Q: What does DFT (r2SCAN) give for spinel CuRh2S4?
A: The resistivity at 300 K of a square wire 8 nm wide in r2SCAN is 226.9 μΩ cm.